DFT results

1. low-density a-InGaZnO₄ (ρ = 4.75 g/cm³), O atom (neighbours Ga at 1.86 Å (which has 4 O), Zn at 1.96 Å (4 O), In at 2.10 Å (4 O); 3.12 Å from the defect) at an O vacancy (charge +1; the missing O was bonded to 2 In and 1 Ga; nearest metals Ga at 1.9 Å, In at 2.0 Å, In at 2.5 Å, Ga at 3.3 Å and In at 3.7 Å): r²SCAN (remark: a learned potential made the glass; this form is never the stable one in HSE06) l = 0 component of the spin population in the atom's PAW augmentation sphere 0.005 electrons, np↑ − np↓ within the atomic PAW sphere 0.054 electrons
2. amorphous 1:3:6 indium-gallium-zinc oxide, Zn atom (neighbours O at 1.94, 2.00, 2.11, 2.28 and 2.41 Å; nearest metal Ga at 2.93 Å; 4.37 Å from the defect) at an O vacancy (charge +1; the missing O was bonded to 2 Ga and 1 Zn; nearest metals Ga at 1.8 Å, Zn at 2.2 Å, Ga at 2.3 Å, Zn at 3.1 Å and Ga at 3.1 Å): HSE06 on r2SCAN geometries (remark: a learned potential made the glass; it may ionize in a larger cell; this form is never the stable one in HSE06) l = 0 component of the spin population in the atom's PAW augmentation sphere 0.004 electrons, np↑ − np↓ within the atomic PAW sphere 0.000 electrons, on-site d spin population (PAW sphere) 0.000 electrons
3. amorphous ternary oxide containing gallium and zinc in a mole ratio of 1 to 1, O atom (neighbours Ga at 1.89 Å (which has 4 O), Ga at 1.91 Å (4 O), Zn at 1.99 Å (3 O), Zn at 2.18 Å (4 O); 3.34 Å from the defect) at an O vacancy (charge +1; the missing O was bonded to 2 Ga and 1 Zn; nearest metals Zn at 1.9 Å, Ga at 2.1 Å, Ga at 2.3 Å, Ga at 3.2 Å and Zn at 3.2 Å): HSE06 on r2SCAN geometries (remark: a learned potential made the glass; it may ionize in a larger cell; this form is never the stable one in HSE06) l = 0 component of the spin population in the atom's PAW augmentation sphere 0.010 electrons, np↑ − np↓ within the atomic PAW sphere 0.029 electrons
4. amorphous ternary oxide containing gallium and zinc in a mole ratio of 1 to 5, O atom (neighbours Zn at 1.93 Å (which has 3 O), Zn at 2.03 Å (4 O), Zn at 2.07 Å (3 O), Zn at 2.14 Å (4 O); 3.1 Å from the defect) at an O vacancy holding one H (charge 0; as H on metal; the missing O was bonded to 4 Zn; nearest metals Zn at 1.7 Å, Zn at 2.1 Å, Zn at 2.2 Å, Zn at 2.7 Å and Ga at 3.2 Å): HSE06 on r2SCAN geometries (remark: a learned potential made the glass; it may ionize in a larger cell; this form is never the stable one in HSE06) l = 0 component of the spin population in the atom's PAW augmentation sphere 0.014 electrons, np↑ − np↓ within the atomic PAW sphere 0.033 electrons
5. amorphous In-Ga-Zn oxide (In:Ga:Zn = 3:1:2), Zn atom (neighbours O at 1.94, 2.10, 2.10, 2.11 and 2.19 Å; H at 1.89 Å; nearest metal Zn at 2.84 Å; 1.89 Å from the defect) at interstitial H (charge 0; as H on metal; nearest metals Zn at 1.7 Å, Zn at 1.9 Å, Zn at 2.7 Å, In at 3.0 Å and Zn at 3.1 Å): HSE06 on r2SCAN geometries (remark: a learned potential made the glass; the structure isn't a minimum in HSE06; this form is never the stable one in HSE06) l = 0 component of the spin population in the atom's PAW augmentation sphere -0.004 electrons, np↑ − np↓ within the atomic PAW sphere 0.003 electrons, on-site d spin population (PAW sphere) 0.028 electrons
6. amorphous 1:4:1 indium-gallium-zinc oxide, Zn atom (neighbours O at 1.91, 1.98, 1.99 and 2.00 Å; nearest metal In at 2.99 Å; 2.2 Å from the defect) at an O vacancy (charge +1; the missing O was bonded to 2 Ga and 1 Zn; nearest metals Ga at 1.8 Å, Ga at 1.9 Å, Zn at 2.2 Å, Zn at 3.6 Å and Zn at 3.7 Å): LAK on r2SCAN geometries (remark: a learned potential made the glass; this form is never the stable one in HSE06) l = 0 component of the spin population in the atom's PAW augmentation sphere -0.002 electrons, np↑ − np↓ within the atomic PAW sphere -0.001 electrons, on-site d spin population (PAW sphere) 0.010 electrons
7. amorphous Ga-Zn oxide (Ga:Zn = 5:1), Zn atom (neighbours O at 1.92, 1.94 and 1.97 Å; nearest metal Ga at 3.10 Å; 4.38 Å from the defect) at an O vacancy (charge +1; the missing O was bonded to 3 Ga and 1 Zn; nearest metals Ga at 1.6 Å, Zn at 2.2 Å, Ga at 2.5 Å, Ga at 2.5 Å and Ga at 3.2 Å): HSE06 on r2SCAN geometries (remark: a learned potential made the glass; this form is never the stable one in HSE06) l = 0 component of the spin population in the atom's PAW augmentation sphere 0.008 electrons, np↑ − np↓ within the atomic PAW sphere 0.005 electrons, on-site d spin population (PAW sphere) 0.001 electrons
8. Ga₂O₃ in the amorphous phase, Ga atom (neighbours O at 1.82, 1.82, 1.89 and 1.92 Å; nearest metal Ga at 2.87 Å; 3.89 Å from the defect) at an O vacancy (charge +1; the missing O was bonded to 3 Ga; nearest metals Ga at 1.9 Å, Ga at 2.0 Å, Ga at 2.2 Å, Ga at 3.1 Å and Ga at 3.3 Å): r²SCAN (remark: a learned potential made the glass; this form is never the stable one in HSE06) l = 0 component of the spin population in the atom's PAW augmentation sphere 0.004 electrons, np↑ − np↓ within the atomic PAW sphere 0.003 electrons, on-site d spin population (PAW sphere) 0.001 electrons